According to r2SCAN+rVV10, Hf2VTe2 in I4/mmm (ISPIN = 1) has an E_f of -0.6 eV per atom.
At the DFT (r2SCAN) level, TbLuS3 in Cmcm shows a volumetric mass density of 6.46 g/cm^3 and a decomposition energy ΔE_d (compound minus competing phases) of 2 meV/atom.
At the DFT (r2SCAN) level, Na3AuSe2 in R-3c shows a G-modulus of 12.9 GPa and an elastic modulus of 33 GPa.
At the DFT (PBE) level, Hf2Pt2Sn in P4/mbm shows a volumetric mass density of 14.67 g/cm^3, an E_coh per atom of 6.32 eV per atom and a DOS(E_F) of 0.43 per eV per atom.
According to r2SCAN+U+rVV10, VReCl6 in P-1 has an E_f of -1.1 eV per atom.
At the DFT (PBE) level, Nb5CoRh2 in P-4m2 shows a net magnetic moment μ of 0.0 μB/atom.
At the DFT (PBE) level, FeBe3 in Pm-3m shows an atomic volume of 9 Å^3/atom.
According to DFT (r2SCAN), LuAuCd in P-62m has a volumetric mass density of 12.41 g/cm^3, a decomposition energy ΔE_d (compound minus competing phases) of -18 meV/atom, an E_coh per atom of 3.61 eV per atom and a DOS(E_F) of 0.57 per eV per atom.